Calculated properties

[PBEsol ΔSCF on r2SCAN+rVV10 geometries] (-111)-oriented monoclinic HfO2 after surface hydroxylation (2.3 × 10¹⁴ terminal and 2.3 × 10¹⁴ bridging OH groups/cm²), Hf atom (bonded to 4 F, and to 2 O of the surface) of intact adsorbed HfF4, at a coverage of 0.76/nm² (remark: its lab check passed, but had no case like this; less sure for a transition metal in a compound): XPS chemical shift of Hf 4f7/2 from the substrate component = 0.93 eV